Within PBEsol+D3(BJ), BaCa<sub>2</sub>Bi<sub>2</sub> intermetallic (No. 164) (remark: doubtful: the cell and its end members may not have kept one structure) is found to have a ΔE<sub>mix</sub> vs. P-3m1 Ba<sub>3</sub>Bi<sub>2</sub> and P-3m1 Ca<sub>3</sub>Bi<sub>2</sub> of -23 meV/atom.